DFT results

compound & symmetry & functional & result \\
\hline
AgZn6In & Pmm2 & r2SCAN & resistivity times mean free path along worst axis 13.5 ×10⁻¹⁶ Ω m² \\
V$_{14}$MoIr & P4/mmm & r2SCAN & resistivity times mean free path along worst axis 5.66 ×10⁻¹⁶ Ω m²; spin polarisation of current -1 % \\
Sc4Ag2In5 & P2/m & r2SCAN & resistivity times mean free path along worst axis 29.2 ×10⁻¹⁶ Ω m² \\
VCo$_{2}$Ni & P4/mmm & r2SCAN & resistivity times mean free path along worst axis 16.8 ×10⁻¹⁶ Ω m²; spin polarisation of current -54 % \\
YSc6Mg & P-6m2 & r2SCAN & resistivity times mean free path along worst axis 42.7 ×10⁻¹⁶ Ω m²; spin polarisation of current -16 % \\
HfTa$_{4}$Mn$_{5}$ & P4/mmm & r2SCAN & resistivity times mean free path along worst axis 20.2 ×10⁻¹⁶ Ω m² \\
Mg3Pd3AgZn2 & P-62m & r2SCAN & resistivity times mean free path along worst axis 13.3 ×10⁻¹⁶ Ω m² \\
Y$_{3}$NbN$_{4}$ & Cmmm & r2SCAN & resistivity times mean free path along worst axis 18.8 ×10⁻¹⁶ Ω m² \\
CaSn$_{5}$ & P6/mmm & r2SCAN & resistivity times mean free path along worst axis 17.8 ×10⁻¹⁶ Ω m² \\
FeNiP & P$\bar{6}$2m & r2SCAN & resistivity times mean free path along worst axis 24.7 ×10⁻¹⁶ Ω m² \\
La$_{6}$P$_{2}$NSe$_{3}$ & C2/m & r2SCAN+rVV10 & resistivity times mean free path along worst axis 29.3 ×10⁻¹⁶ Ω m² \\
Cr$_{2}$RhB$_{2}$ & Immm & r2SCAN & resistivity times mean free path along worst axis 24.3 ×10⁻¹⁶ Ω m² \\
Cu$_{2}$Au$_{3}$Ga & Cmmm & r2SCAN & resistivity times mean free path along worst axis 9.36 ×10⁻¹⁶ Ω m² \\
Mg3Pd2In9 & Immm & r2SCAN & resistivity times mean free path along worst axis 17.4 ×10⁻¹⁶ Ω m² \\
Rh$_{2}$Ga & P6$_{3}$/mmc & r2SCAN & resistivity times mean free path along worst axis 15.4 ×10⁻¹⁶ Ω m² \\
LaLuNi$_{2}$Si$_{4}$ & Amm2 & r2SCAN & resistivity times mean free path along worst axis 23.8 ×10⁻¹⁶ Ω m² \\